gaseous SiCl3OCH(CH3)2, 10 Pa in 100 Pa of N2 / unimolecular rate theory on r2SCAN-D4//PBE0-D3(BJ) (remark: the same calculation in ωB97M-V missed its lab check on main-group rates) / log10 of the total one-step unimolecular decomposition rate in s⁻¹ (100 °C): -14.7 / log10 of the total one-step unimolecular decomposition rate in s⁻¹ (200 °C): -8.7 / log10 of the total one-step unimolecular decomposition rate in s⁻¹ (300 °C): -4.7 / log10 of the total one-step unimolecular decomposition rate in s⁻¹ (400 °C): -1.9 / temperature at which the total one-step unimolecular decomposition rate reaches 0.01 s⁻¹: 395 °C
cubic Mo (molybdenum) (space group Im-3m), hop of a single In impurity into an adjacent Mo vacancy, 2.73 Å hop along (0.5, 0.5, 0.5) in fractional coordinates / PBEsol + a wind-force scattering model (remark: the same calculation in r2SCAN missed its lab check; its sign is often wrong in transition metals) / electron-wind coefficient K, the wind's effective charge times the resistivity (negative if pushed along the electron flow) (current along the jump): 32 μΩ cm
one Na atom on free-standing monolayer h-BN with a four-atom hole (one B and its three neighbours), where it lands, in a periodic sheet of 68 atoms / HSE06+rVV10 on r2SCAN+rVV10 geometries / highest filled level relative to the vacuum (on the atom's side): -2.69 eV / lowest empty level relative to the vacuum (on the atom's side): -1.87 eV
*SiClI3 → *SiClI2 + *I on CoSi2(111) (Si-terminated) / RPBE//rev-vdW-DF2 / energy of the transition state relative to the gas-phase reactant: 0.82 eV
cleavage of adsorbed SiF2N(CH3)2 into adsorbed SiFN(CH3)2 and one F adatom on the Si-terminated (021) face of TiSi2 in the C49 structure (lattice constants ordered a < c < b) / RPBE//rev-vdW-DF2 (remark: not checked against measurements) / reaction energy (each species adsorbed separately): -0.03 eV
methylated a-SiO2 (SiOCH model) with 2.8 Si-CH3 and 1.4 OH per nm², (1-ethyl-1,4-cyclohexadiene)(ethylbenzene)ruthenium adsorbed on a full inhibitor layer of bis(dimethylamino)dimethylsilane (bound by SiMe2(NMe2)2 + H* → SiC4H12N* + C2H7N; 0.7 per nm²), supercell area of 1.45 nm² / r2SCAN+rVV10 (remark: not checked against measurements; one patch of a glass that a learned potential made; the slab may have a lower form) / molecular adsorption energy (negative if bound): -0.72 eV
an adlayer of CH3C on Ru/Si-terminated CsCl-type RuSi(110), 0.97 nm² cell / rev-vdW-DF2 (remark: not checked against measurements) / mean formation energy per adsorbate (1.0 per nm², against CH4(g) and H2(g)): 1.90 eV / mean formation energy per adsorbate (2.1 per nm², against CH4(g) and H2(g)): 1.88 eV / mean formation energy per adsorbate (3.1 per nm², against CH4(g) and H2(g)): 1.91 eV / mean formation energy per adsorbate (6.2 per nm², against CH4(g) and H2(g)): 1.98 eV / mean formation energy per adsorbate (7.2 per nm², against CH4(g) and H2(g)): 2.01 eV / mean formation energy per adsorbate (8.2 per nm², against CH4(g) and H2(g)): 2.13 eV
bare (110) face of tungsten, reaction Mo(cht)(CO)3 → C10H7MoO3* + H* (by C-H scission; Mo(cht)(CO)3 = tricarbonyl(cycloheptatriene)molybdenum) at a full inhibitor layer of aniline (bound by aniline → C6H6N* + ½ H2; 2.0 per nm²), supercell area 1.48 nm², p_gas = 10 Pa / transition-state theory on r2SCAN+rVV10 (remark: not checked against measurements; assumes that the H is carried off; with estimated vibrations) / log10 of the net rate per site in s⁻¹, ignoring competing reactions (150 °C): 4.2 / log10 of the net rate per site in s⁻¹, ignoring competing reactions (250 °C): 4.1 / log10 of the net rate per site in s⁻¹, ignoring competing reactions (350 °C): 4.1